r²SCAN+rVV10 predicts that the reaction HfI* + F* + SiI4(g) → HfI2* + SiFI3(g) at a top Hf atom (originally bonded to 6 F) on amorphous HfF4 (1.39 nm² cell) (remark: not checked against measurements; one site of one small amorphous model) has a reaction energy of ligand uptake of -0.12 eV.

ωB97M-V//r²SCAN+rVV10 predicts that the reaction Ni* + Cl* + CH3SH(g) → Ni(SCH3)* + HCl(g) at a top Ni atom (originally bonded to 5 Cl) on (10-14) NiCl2 (1.44 nm^2 surface supercell) (remark: not checked against measurements) has a reaction energy of ligand uptake of 0.16 eV.

ωB97M-V//r²SCAN+rVV10 gives the reaction Hf(OCH3)3* + F* + CH3OH(g) → Hf(OCH3)4* + HF(g) at a top Hf atom (originally bonded to 6 F) on (100) HfF4 (1.52 nm^2 surface supercell) (remark: not checked against measurements; a state may be metastable) a reaction energy of ligand uptake of 0.57 eV.

rev-vdW-DF2//r²SCAN+rVV10 gives the reaction Cu* + HCOOH(g) → Cu(HCOO)* + H* (on O) at a top Cu atom (originally bonded to 1 O) on pristine Cu2O(111) surface (1.24 nm^2 surface supercell) (remark: not checked against measurements) a reaction energy of ligand uptake of -1.39 eV.

r²SCAN+rVV10 gives the reaction Mg(C2H5)* + Cl* + C2H6(g) → Mg(C2H5)2* + HCl(g) at a top Mg atom (originally bonded to 5 Cl) on (10-14) MgCl2 (1.56 nm^2 surface supercell) (remark: not checked against measurements) a reaction energy of ligand uptake of 2.98 eV.

rev-vdW-DF2//r²SCAN+rVV10 gives the reaction Al(C2H5)* + F* + C2H6(g) → Al(C2H5)2* + HF(g) at a top Al atom (originally bonded to 5 F) on α-AlF3(01-12), five-coordinated site (1.92 nm^2 surface supercell) (remark: not checked against measurements; a state may be metastable) a reaction energy of ligand uptake of 3.63 eV.

RPBE//r²SCAN+rVV10 predicts that the reaction Hf(acac)3* + F* + Hacac(g) → Hf(acac)4* + HF(g) at a top Hf atom (originally bonded to already come out onto the surface, 6.3 Å from its site, and has 6 F) on fluorinated (-111)-oriented slab of monoclinic HfO2 with 18.3 × 10¹⁴ fluorine atoms per cm² (after surface restructuring, in a cell of 1.31 nm²) (remark: not checked against measurements; a state may be metastable; crowded by its periodic images; the surface has many rebuilt forms, and lower ones may exist; the surface is metastable, as it has a lower form) has a reaction energy of ligand uptake of 2.21 eV.

rev-vdW-DF2//r²SCAN+rVV10 gives the reaction Ti(hfac)2* + Hhfac(g) → Ti(hfac)3* + H* (on O) at a top Ti atom (originally bonded to 5 O) on bare anatase TiO2(101) (1.55 nm^2 surface supercell) (remark: not checked against measurements; a state may be metastable; crowded by its periodic images; the last uptake includes an O atom's return to its site) a reaction energy of ligand uptake of -1.14 eV.